formula, symmetry, functional, result
LiCdInO3, No. 11, r2SCAN, electron effective mass perpendicular to the bc plane 0.29 m_0; electron effective mass along b 0.30 m_0; electron m* (∥ c) 0.30 m_0
BaMoF7, No. 11, r2SCAN+U, electron effective mass at 18° from the c axis 5.4 m_0; electron effective mass along b 10 m_0; electron effective mass at 18° from the normal to the bc plane 19 m_0
RbCe2SbS8, No. 8, r2SCAN+rVV10, electron effective mass along a 9.4 m_0
C16H10F2O3, No. 2, r2SCAN+rVV10, electron effective mass along a 2.5 m_0; electron effective mass me* at 15° to [011] 7.7 m_0; electron effective mass me* at 8° to [01−1] 30 m_0